DFT results

formula  symmetry  system  method  remark  result
V2BaO6  C2/m  neutral missing vanadium atom, 27 atoms per supercell  DFT-PBEsol  -  max. displacement of host atoms 1.040 Å
PtRh3Y4  P4/mmm  platinum-site palladium, substitution level 1/4  OFR2  doubtful: it includes the strain energy of another functional's geometry  ΔE_sub 0.69 eV
ZrScP2  P4/mmm  (110) surface, 5.2 Å thin film  HSE12s  doubtful: it includes the strain energy of another functional's geometry  γ_surf 0.86 J/m2
Li2FrAs  -  (010)-cut slab, approximately 14 Å thick, indexed in the ordered unit cell, with In on the outermost Li sites  HSEsol  -  calculated minimum direct band gap 1.540 eV